Calculated properties

formula	space group	method	calculated band-gap energy [eV]
phosphorus oxynitride (PON)	Ima2	HSE06	7.1
AgRhS2	R3m	r²SCAN	0.8